Computed values

Task: estimate the DFT-r2SCAN result for CaZn2O3 (space group Imm2).
Answer: mass per unit volume 4.81 g/cm3, signed distance to the hull of all other phases (positive above) 26 meV per atom and cohesive energy per atom 4.40 eV/atom

Q: What does r²SCAN+rVV10 give for AsSe2 (space group C2)?
A: The mass per unit volume is 4.86 g/cm3, the signed distance to the hull of all other phases (positive above) is 23 meV per atom and the cohesive energy per atom is 2.91 eV/atom.

Task: estimate the r²SCAN+rVV10 result for monoclinic MgIrAs2Se6 (space group P2_1, no. 4).
Answer: mass per unit volume 5.99 g/cm3 and signed distance to the hull of all other phases (positive above) 67 meV per atom

Task: estimate the DFT-r2SCAN result for SrY2BiSe6 (space group P1).
Answer: mass per unit volume 5.08 g/cm3, signed distance to the hull of all other phases (positive above) 27 meV per atom and cohesive energy per atom 4.42 eV/atom

Task: estimate the r²SCAN+rVV10 result for monoclinic AuAl2TiS5 (space group Pc, no. 7).
Answer: mass per unit volume 4.40 g/cm3 and signed distance to the hull of all other phases (positive above) 44 meV per atom

Q: What does DFT-r2SCAN give for orthorhombic CaZn2CoTe4 (space group Pnma, no. 62)?
A: The mass per unit volume is 5.12 g/cm3, the signed distance to the hull of all other phases (positive above) is 161 meV per atom and the cohesive energy per atom is 2.99 eV/atom.

Task: estimate the r²SCAN+rVV10 result for YCrNbO7 (space group P-1).
Answer: mass per unit volume 4.55 g/cm3, signed distance to the hull of all other phases (positive above) 48 meV per atom and cohesive energy per atom 6.24 eV/atom

Q: What does DFT-r2SCAN give for SrRhAl (space group P4/nmm)?
A: The mass per unit volume is 5.08 g/cm3, the signed distance to the hull of all other phases (positive above) is 145 meV per atom, the cohesive energy per atom is 4.24 eV/atom and the electronic density of states at the Fermi level N(E_F) is 0.57 per eV per atom.

Task: estimate the DFT-r2SCAN result for pyrochlore Mn2In2O7.
Answer: mass per unit volume 6.53 g/cm3 and cohesive energy per atom 4.78 eV/atom

Task: estimate the DFT-r2SCAN result for CsPO3 (space group P21/c).
Answer: mass per unit volume 3.77 g/cm3, signed distance to the hull of all other phases (positive above) 18 meV per atom and cohesive energy per atom 4.95 eV/atom

Task: estimate the DFT-r2SCAN result for triclinic BaTi2PdAs4 (space group P-1, no. 2).
Answer: mass per unit volume 6.40 g/cm3, signed distance to the hull of all other phases (positive above) 46 meV per atom, cohesive energy per atom 4.32 eV/atom and electronic density of states at the Fermi level N(E_F) 0.46 per eV per atom

Q: What does r²SCAN+rVV10 give for tetragonal LaInSe3 (space group P4mm, no. 99)?
A: The mass per unit volume is 6.31 g/cm3, the signed distance to the hull of all other phases (positive above) is 114 meV per atom, the cohesive energy per atom is 4.41 eV/atom and the electronic density of states at the Fermi level N(E_F) is 0.04 per eV per atom.
In experiments on LaInSe3 (hexagonal), the density is 5.78 g/cm³ (directly measured density, not X-ray).